{"formula": "orthorhombic magnesium thioaluminate", "sg": "#62", "case": "nitrogen substituting for sulfur, site 4c at 0.42 0.25 0.29, in the growth that favours it most", "xc": "r2SCAN with HSE06 band edges", "remark": "further charges may be stable", "formation energy with Fermi level at valence band top (charge 0) [eV]": 2.58, "formation energy with Fermi level at valence band top (charge -1) [eV]": 3.53}
{"formula": "α-trigermanium tetranitride", "case": "germanium interstitial", "xc": "DD-RSH-CAM", "transition level above valence band (0/-2) [eV]": 4.16, "transition level below conduction band (0/-2) [eV]": 0.36}
{"formula": "MgZn3Se4", "sg": "P-43m", "case": "(110) surface, ending in Zn2Se2 over MgZnSe2, from the bulk band edges", "xc": "r²SCAN", "ionization potential [eV]": 6.25}
{"formula": "cubic Sc4C3", "sg": "#220", "case": "carbon interstitial", "xc": "r2SCAN with HSE06 band edges", "remark": "further charges may be stable", "unpaired electrons (charge 0)": 0.00, "unpaired electrons (charge -1)": 1, "unpaired electrons (charge -2)": 0.00}